Relaxed structures from a DFT study of the step Ge2H6(g) → GeH3* + GeH3* (at two bonded surface atoms (bare Ge and bare Ge)) on otherwise H-covered Si(110)

They can include metastable forms, forms that only their symmetry keeps from distorting, and reference structures, such as a clean host or a free molecule. Many lattices were held, and may come from another functional. Learned potentials proposed many of the starting structures, and made any amorphous part.

A slab (4 Ge, 28 H and 58 Si atoms), relaxed in r2SCAN+rVV10 with the first 24 atoms held:
90
Lattice="11.5311 0 0 0 10.8716 0 0 0 22" pbc="T T F"
H 0 0.499 4.75
H 3.844 0.499 4.75
H 7.687 0.499 4.75
H 1.922 3.578 4.75
H 5.766 3.578 4.75
H 9.609 3.578 4.75
H 0 5.934 4.75
H 3.844 5.934 4.75
H 7.687 5.934 4.75
H 1.922 9.014 4.75
H 5.766 9.014 4.75
H 9.609 9.014 4.75
Si 0 1.359 5.967
Si 3.844 1.359 5.967
Si 7.687 1.359 5.967
Si 1.922 2.718 5.967
Si 5.766 2.718 5.967
Si 9.609 2.718 5.967
Si 0 6.795 5.967
Si 3.844 6.795 5.967
Si 7.687 6.795 5.967
Si 1.922 8.154 5.967
Si 5.766 8.154 5.967
Si 9.609 8.154 5.967
Si 0.003 0 7.875
Si 3.846 0.004 7.888
Si 7.683 0.001 7.879
Si 1.926 4.075 7.88
Si 5.764 4.072 7.888
Si 9.607 4.076 7.876
Si 0 5.428 7.873
Si 3.845 5.433 7.878
Si 7.686 5.431 7.873
Si 1.924 9.517 7.874
Si 5.764 9.514 7.878
Si 9.609 9.52 7.873
Si 0.004 1.367 9.786
Si 3.848 1.351 9.824
Si 7.68 1.359 9.8
Si 1.93 2.717 9.8
Si 5.761 2.725 9.824
Si 9.606 2.709 9.787
Si 3.843 6.798 9.792
Si 7.693 6.8 9.78
Si 11.527 6.792 9.782
Si 1.917 8.148 9.78
Si 5.767 8.15 9.792
Si 9.613 8.157 9.782
Si 0.004 0.014 11.701
Si 1.923 4.086 11.711
Si 5.766 4.116 11.733
Si 9.607 4.063 11.702
Si 7.702 5.441 11.692
Si 11.522 5.424 11.692
Si 3.836 5.459 11.724
Si 1.907 9.506 11.692
Si 5.774 9.489 11.723
Si 9.619 9.525 11.693
Si 3.843 10.831 11.732
Si 7.687 10.864 11.712
Si 7.71 1.346 13.626
Si 0.001 1.373 13.618
Si 1.902 2.73 13.623
Si 9.611 2.704 13.618
Si 3.82 6.832 13.636
Si 7.729 6.802 13.595
Si 11.515 6.785 13.594
Si 1.88 8.145 13.595
Si 5.79 8.115 13.636
Si 9.625 8.163 13.594
Ge 3.82 1.326 13.692
Ge 5.791 2.748 13.692
H 0.009 0.496 14.828
H 7.714 0.479 14.843
H 1.898 3.597 14.841
H 9.604 3.581 14.829
H 3.754 5.949 14.837
H 7.817 5.927 14.799
H 11.511 5.925 14.816
H 1.79 9.02 14.799
H 5.855 9 14.836
H 9.63 9.023 14.816
Ge 3.854 0.283 15.897
Ge 5.729 3.791 15.895
H 5.894 5.306 15.906
H 3.708 9.638 15.904
H 4.379 3.453 16.536
H 5.192 0.634 16.557
H 2.724 0.891 16.734
H 6.841 3.172 16.748

A slab (4 Ge, 28 H and 58 Si atoms), relaxed in rev-vdW-DF2 with the first 24 atoms held:
90
Lattice="11.5311 0 0 0 10.8716 0 0 0 22" pbc="T T F"
H 0 0.499 4.75
H 3.844 0.499 4.75
H 7.687 0.499 4.75
H 1.922 3.578 4.75
H 5.766 3.578 4.75
H 9.609 3.578 4.75
H 0 5.934 4.75
H 3.844 5.934 4.75
H 7.687 5.934 4.75
H 1.922 9.014 4.75
H 5.766 9.014 4.75
H 9.609 9.014 4.75
Si 0 1.359 5.967
Si 3.844 1.359 5.967
Si 7.687 1.359 5.967
Si 1.922 2.718 5.967
Si 5.766 2.718 5.967
Si 9.609 2.718 5.967
Si 0 6.795 5.967
Si 3.844 6.795 5.967
Si 7.687 6.795 5.967
Si 1.922 8.154 5.967
Si 5.766 8.154 5.967
Si 9.609 8.154 5.967
Si 0.003 0.004 7.888
Si 3.846 0.008 7.901
Si 7.682 0.005 7.893
Si 1.927 4.072 7.892
Si 5.763 4.069 7.901
Si 9.607 4.073 7.888
Si 0 5.43 7.885
Si 3.846 5.437 7.891
Si 7.685 5.434 7.886
Si 1.924 9.514 7.886
Si 5.764 9.511 7.892
Si 9.609 9.518 7.886
Si 3.848 1.349 9.85
Si 0.004 1.366 9.81
Si 7.679 1.358 9.825
Si 1.93 2.719 9.824
Si 5.761 2.728 9.85
Si 9.605 2.711 9.811
Si 3.842 6.796 9.816
Si 7.693 6.798 9.804
Si 11.526 6.789 9.805
Si 1.916 8.15 9.803
Si 5.767 8.152 9.817
Si 9.613 8.159 9.806
Si 0.003 0.02 11.737
Si 1.922 4.081 11.747
Si 9.607 4.057 11.739
Si 7.705 5.445 11.728
Si 11.521 5.427 11.727
Si 1.904 9.502 11.727
Si 9.62 9.522 11.727
Si 7.687 10.868 11.749
Si 5.767 4.116 11.769
Si 3.835 5.463 11.76
Si 5.775 9.485 11.761
Si 3.843 10.831 11.769
Si 7.733 6.799 13.646
Si 11.514 6.778 13.647
Si 1.877 8.149 13.645
Si 9.627 8.17 13.647
Si 7.71 1.341 13.68
Si 0 1.368 13.673
Si 1.899 2.737 13.679
Si 9.61 2.709 13.674
Si 3.819 6.83 13.687
Si 5.792 8.118 13.688
Ge 3.818 1.318 13.752
Ge 5.79 2.759 13.752
H 0.007 0.471 14.885
H 7.716 0.454 14.899
H 1.892 3.624 14.898
H 9.603 3.605 14.887
H 3.749 5.93 14.891
H 7.826 5.908 14.853
H 11.509 5.899 14.872
H 1.783 9.04 14.852
H 5.861 9.018 14.892
H 9.632 9.049 14.873
Ge 3.859 0.256 15.969
Ge 5.742 3.818 15.971
H 5.91 5.345 15.976
H 3.706 9.6 15.971
H 5.21 0.606 16.632
H 4.383 3.481 16.622
H 2.721 0.87 16.814
H 6.867 3.192 16.823

A slab (4 Ge, 28 H and 58 Si atoms), relaxed in PBEsol with the first 24 atoms held:
90
Lattice="11.5311 0 0 0 10.8716 0 0 0 22" pbc="T T F"
H 0 0.499 4.75
H 3.844 0.499 4.75
H 7.687 0.499 4.75
H 1.922 3.578 4.75
H 5.766 3.578 4.75
H 9.609 3.578 4.75
H 0 5.934 4.75
H 3.844 5.934 4.75
H 7.687 5.934 4.75
H 1.922 9.014 4.75
H 5.766 9.014 4.75
H 9.609 9.014 4.75
Si 0 1.359 5.967
Si 3.844 1.359 5.967
Si 7.687 1.359 5.967
Si 1.922 2.718 5.967
Si 5.766 2.718 5.967
Si 9.609 2.718 5.967
Si 0 6.795 5.967
Si 3.844 6.795 5.967
Si 7.687 6.795 5.967
Si 1.922 8.154 5.967
Si 5.766 8.154 5.967
Si 9.609 8.154 5.967
Si 0.003 0.001 7.876
Si 3.846 0.005 7.889
Si 7.683 0.002 7.88
Si 1.926 4.074 7.88
Si 5.763 4.071 7.889
Si 9.607 4.075 7.877
Si 0 5.428 7.874
Si 3.845 5.434 7.878
Si 7.686 5.431 7.874
Si 1.924 9.516 7.875
Si 5.764 9.514 7.878
Si 9.609 9.52 7.874
Si 0.004 1.367 9.788
Si 3.848 1.351 9.826
Si 7.679 1.359 9.801
Si 1.93 2.717 9.801
Si 5.761 2.725 9.826
Si 9.606 2.709 9.788
Si 3.842 6.798 9.793
Si 7.693 6.8 9.781
Si 11.527 6.792 9.784
Si 1.916 8.148 9.782
Si 5.767 8.15 9.792
Si 9.613 8.158 9.784
Si 0.003 0.013 11.704
Si 1.921 4.085 11.713
Si 5.766 4.117 11.734
Si 9.606 4.063 11.704
Si 7.702 5.443 11.695
Si 11.521 5.426 11.695
Si 3.836 5.459 11.724
Si 1.906 9.504 11.697
Si 5.773 9.489 11.724
Si 9.618 9.523 11.696
Si 3.842 10.831 11.734
Si 7.687 10.864 11.714
Si 7.707 1.348 13.626
Si 0 1.372 13.62
Si 1.901 2.73 13.625
Si 9.609 2.704 13.62
Si 3.823 6.829 13.637
Si 7.725 6.803 13.602
Si 11.516 6.785 13.601
Si 1.884 8.144 13.603
Si 5.787 8.118 13.636
Si 9.624 8.162 13.601
Ge 3.82 1.326 13.693
Ge 5.788 2.751 13.694
H 0.007 0.486 14.842
H 9.602 3.59 14.841
H 7.799 5.918 14.819
H 11.51 5.913 14.832
H 1.81 9.029 14.82
H 5.841 9.012 14.849
H 9.629 9.034 14.832
H 7.71 0.472 14.855
H 1.898 3.605 14.854
H 3.77 5.934 14.85
Ge 3.869 0.28 15.892
Ge 5.732 3.795 15.894
H 5.898 5.318 15.885
H 3.72 9.626 15.879
H 5.217 0.636 16.547
H 4.375 3.453 16.537
H 2.737 0.884 16.741
H 6.85 3.176 16.751
